DFT results

- orthorhombic Y$_{4}$SnGeN (Cmcm): r2SCAN states at Fermi level with spin-orbit coupling 0.70 per eV per atom
- rhombohedral Sr-Ag-Au-Zn compound SrAgAuZn (R3m): r2SCAN states at Fermi level with spin-orbit coupling 0.39 per eV per atom
- KNiOs2O8 (C2/m): r2SCAN+U states at Fermi level with spin-orbit coupling 0.18 per eV per atom
- LaPt2Al4 (Pnma): r2SCAN states at Fermi level with spin-orbit coupling 0.34 per eV per atom, cohesive energy with spin-orbit coupling 5.12 eV/atom